First-principles data

* a-InGaZnO (In:Ga:Zn = 5:1:6), In atom (bonded to 5 O and 1 H; to 5 O without the defect; 2.01 Å from the defect) at interstitial H (charge -1; as H on metal; nearest metals Zn at 1.6 Å, Zn at 1.9 Å, In at 2.0 Å, Zn at 2.2 Å and In at 3.4 Å): HSE06 on r²SCAN geometries (remark: such values missed their lab check, which had only other elements; a learned potential made the glass; usually not the lowest form at this charge) ¹¹⁵In quadrupole coupling C_Q (eQV_zz/h) 185 MHz
* a-InGaZnO (In:Ga:Zn = 10:1:1), In atom (bonded to 5 O; 3.64 Å from the defect) at an O vacancy (charge +2; the missing O was bonded to 2 In and 1 Zn; nearest metals Zn at 1.9 Å, In at 2.2 Å, In at 2.3 Å, In at 3.2 Å and In at 3.5 Å): HSE06 on r²SCAN geometries (remark: such values missed their lab check, which had only other elements; a learned potential made the glass) ¹¹⁵In quadrupole coupling C_Q (eQV_zz/h) -162 MHz
* a-InGaZnO (In:Ga:Zn = 2:1:3), In atom (bonded to 5 O; to 6 O without the defect; 2.32 Å from the defect) at an O vacancy (charge +2; the missing O was bonded to 2 In and 2 Zn; nearest metals Zn at 2.1 Å, In at 2.3 Å, In at 2.3 Å, Zn at 2.4 Å and Zn at 3.5 Å): r2SCAN (remark: such values missed their lab check, which had only other elements; a learned potential made the glass) ¹¹⁵In quadrupole coupling C_Q (eQV_zz/h) 279 MHz, asymmetry η_Q of the quadrupole coupling tensor 0.74
* a-InGaZnO (In:Ga:Zn = 5:1:3), In atom (bonded to 5 O; 3.67 Å from the defect) at an O vacancy (charge +2; the missing O was bonded to 1 In, 1 Ga and 1 Zn; nearest metals Ga at 1.8 Å, Zn at 2.1 Å, In at 2.4 Å, Zn at 3.3 Å and In at 3.4 Å): r2SCAN (remark: such values missed their lab check, which had only other elements; a learned potential made the glass) ¹¹⁵In quadrupole coupling C_Q (eQV_zz/h) -231 MHz, asymmetry η_Q of the quadrupole coupling tensor 0.65
* amorphous In-Ga-O with In:Ga = 3:1, In atom (bonded to 5 O at 2.09 to 2.23 Å), pristine, quenched model 6: r2SCAN (remark: such values missed their lab check, which had only other elements; a learned potential made the glass) ¹¹⁵In quadrupole coupling C_Q (eQV_zz/h) 171 MHz, asymmetry η_Q of the quadrupole coupling tensor 0.68
* amorphous In-Ga-Zn oxide (In:Ga:Zn = 2:3:1), In atom (bonded to 6 O; 3.03 Å from the defect) at interstitial H (charge -1; as H on metal; nearest metals Ga at 1.7 Å, In at 2.2 Å, Ga at 2.8 Å, Zn at 2.9 Å and In at 3.0 Å): HSE06 on r²SCAN geometries (remark: such values missed their lab check, which had only other elements; a learned potential made the glass; usually not the lowest form at this charge; includes a lasting rearrangement of the glass) ¹¹⁵In quadrupole coupling C_Q (eQV_zz/h) 323 MHz
* amorphous InGaZnO4, In atom (bonded to 5 O; 3.84 Å from the defect) at an O vacancy with one H 2.3 Å away (charge -1; as H on metal; the missing O was bonded to 1 In and 2 Ga; the metals nearest to the vacant site are Ga at 1.5 Å, Zn at 1.6 Å, Zn at 2.3 Å, Ga at 2.5 Å and Ga at 3.0 Å): HSE06 on r²SCAN geometries (remark: such values missed their lab check, which had only other elements; a learned potential made the glass; metals trap two of the electrons, and in HSE06 such forms are almost never as stable as charge +1; the sign means little, as η is near 1) ¹¹⁵In quadrupole coupling C_Q (eQV_zz/h) -137 MHz
* amorphous In-Zn-O with In:Zn = 1:2, In atom (bonded to 6 O; 2.80 Å from the defect) at interstitial H (charge +1; as a hydroxyl; nearest metals Zn at 2.4 Å, Zn at 2.4 Å, Zn at 2.5 Å, Zn at 2.6 Å and In at 2.8 Å): HSE06 on r²SCAN geometries (remark: such values missed their lab check, which had only other elements; a learned potential made the glass) ¹¹⁵In quadrupole coupling C_Q (eQV_zz/h) 132 MHz